{"compound": "the reaction CCCHO* + O* → CCCO* + OH* on Ru(10-15)", "method": "RPBE//rev-vdW-DF2", "activation barrier from the separately adsorbed reactants [eV]": 1.88}